DFT results

[HSE06 ΔSCF on r2SCAN+rVV10 geometries] α-cristobalite SiO2(101) with 4.9 single silanols per nm², Ir atom (in C6H8Ir; bonded to 4 C, and to O of the surface) of the adsorbed product of the step O-H* + Ir(MeCp)(chd) → O-Ir(chd)* + MeCpH (chd = 1,3-cyclohexadiene), coverage 0.61 per nm² (remark: not checked against measurements; the product may have lower forms; less sure for a transition metal in a compound): core-level Ir 4f7/2 binding-energy shift (relative to Ir bonded to 9 C in gaseous Ir(MeCp)(chd)) = 0.58 eV